When NbMoTe₄ (space group Pm) is calculated with r2SCAN+rVV10, the electrons per atom (filled shells, Te 5p) is 4.1 and the band centre from the Fermi level (filled shells, Te 5p) is -2.92 eV.

We ran r2SCAN+rVV10 on Ag₁₅Nb₂V₃S₂₀ (space group P4̄2m) and found that its electrons per atom (filled shells, Ag 4d) is 9.7, its band centre from the valence band top (filled shells, Ag 4d) is -4.04 eV, its electrons per atom (filled shells, Nb 4d) is 4.1, its electrons per atom (filled shells, V 3d) is 3.8, its band centre from the valence band top (filled shells, V 3d) is -3.15 eV and its electrons per atom (filled shells, S 3p) is 4.7.

When YNi₄Pd₈ (space group I4/mmm) is calculated with r2SCAN, the electrons per atom (filled shells, Y 4d) is 1.8, the band centre from the Fermi level (filled shells, Y 4d) is -2.89 eV, the electrons per atom (filled shells, Ni 3d) is 8.7, the band centre from the Fermi level (filled shells, Ni 3d) is -2.13 eV, the electrons per atom (filled shells, Pd 4d) is 9.3 and the band centre from the Fermi level (filled shells, Pd 4d) is -2.86 eV.

We ran r2SCAN on MgGaAl₃ (space group P2₁/m) and found that its electrons per atom (filled shells, Ga 4s) is 1.2, its band centre from the Fermi level (filled shells, Ga 4s) is -6.34 eV, its electrons per atom (filled shells, Ga 4p) is 2.5, its band centre from the Fermi level (filled shells, Ga 4p) is -3.45 eV, its electrons per atom (filled shells, Al 3p) is 2.2 and its band centre from the Fermi level (filled shells, Al 3p) is -4.03 eV.

When Sr₇O(BO₃)₄ (space group C2/c) is calculated with r2SCAN, the electrons per atom (filled shells, B 2p) is 1.0, the band centre from the valence band top (filled shells, B 2p) is -3.98 eV, the electrons per atom (filled shells, O 2p) is 5.1 and the band centre from the valence band top (filled shells, O 2p) is -2.10 eV.

We ran r2SCAN on RhPt2Zn8 (space group Immm) and found that its electrons per atom (filled shells, Rh 4d) is 8.8, its band centre from the Fermi level (filled shells, Rh 4d) is -2.52 eV, its electrons per atom (filled shells, Pt 5d) is 9.4, its band centre from the Fermi level (filled shells, Pt 5d) is -3.67 eV, its electrons per atom (filled shells, Zn 3d) is 10 and its band centre from the Fermi level (filled shells, Zn 3d) is -7.58 eV.

We ran r2SCAN+rVV10 on La₃RuTe₂ (space group I4/mmm) and found that its electrons per atom (filled shells, Te 5s) is 1.6, its band centre from the Fermi level (filled shells, Te 5s) is -11.70 eV, its electrons per atom (filled shells, Te 5p) is 4.5 and its band centre from the Fermi level (filled shells, Te 5p) is -3.41 eV.

When Cs₂ZnSiO₄ (space group Cmc2₁) is calculated with r2SCAN, the electrons per atom (filled shells, Cs 5p) is 5.9, the band centre from the valence band top (filled shells, Cs 5p) is -7.03 eV, the electrons per atom (filled shells, Zn 3d) is 9.9, the band centre from the valence band top (filled shells, Zn 3d) is -4.35 eV, the electrons per atom (filled shells, Si 3p) is 0.9 and the band centre from the valence band top (filled shells, Si 3p) is -3.58 eV.

When NbS₂ (space group R3̄m) is calculated with r2SCAN+rVV10, the electrons per atom (filled shells, Nb 4d) is 4.0, the electrons per atom (filled shells, S 3p) is 4.4 and the band centre from the Fermi level (filled shells, S 3p) is -3.72 eV.

We ran r2SCAN+rVV10 on ordered WTe₀.₅Se₁.₅ (space group P3m1) and found that its electrons per atom (filled shells, Se 4p) is 4.3 and its band centre from the valence band top (filled shells, Se 4p) is -3.82 eV.

We ran r2SCAN+rVV10 on C31H26N2O4S2 (space group P1) and found that its electrons per atom (filled shells, C 2p) is 2.7, its band centre from the valence band top (filled shells, C 2p) is -5.33 eV, its electrons per atom (filled shells, H 1s) is 0.7, its band centre from the valence band top (filled shells, H 1s) is -5.73 eV, its electrons per atom (filled shells, O 2p) is 4.5 and its band centre from the valence band top (filled shells, O 2p) is -4.46 eV.

When ZnAl₄As₄Se (space group R3m) is calculated with r2SCAN, the electrons per atom (filled shells, Zn 3d) is 10, the band centre from the valence band top (filled shells, Zn 3d) is -6.80 eV, the electrons per atom (filled shells, Al 3p) is 1.7, the electrons per atom (filled shells, As 4s) is 1.4, the band centre from the valence band top (filled shells, As 4s) is -10.74 eV and the electrons per atom (filled shells, As 4p) is 4.0.